Calculated properties

BaTeF (C2/m)
functional: HSE06
calculated lowest direct bandgap: 2.38 eV
calculated E_g^SOC: 2.12 eV
calculated direct gap E_g,dir with spin-orbit coupling included: 2.27 eV

UAsSe₄ (P2/m)
functional: r2SCAN+rVV10
6d-projected electron count per U site in the occupied bands: 2.6
5f-projected electron count per U site in the occupied bands: 2.8
occupied U 5f band centre relative to the VBM: -0.69 eV
4s-projected electron count per As site in the occupied bands: 1.9
occupied As 4s band centre relative to the VBM: -9.64 eV
4p-projected electron count per As site in the occupied bands: 2.6

V₄GaAl (Cmmm)
functional: r2SCAN
bulk resistivity times mean free path along the axis where the product is largest: 62.2 ×10⁻¹⁶ Ω m²

Nb₂AuC (R3̄m)
functional: r2SCAN
closest Nb–C contact distance: 2.18 Å
closest Nb–Au contact distance: 2.93 Å